First-principles data

Compound; Space group; Case; Functional; Result
Li (lithium); No. 229; -2.25% biaxial (111) strain at constant perpendicular cell length; MEAM (force field); average in-plane normal stress (+ tensile, − compressive) -0.385 GPa
AgAl; No. 164; -; SevenNet-l3i5 (machine-learned potential); formation enthalpy 0.0 eV atom⁻¹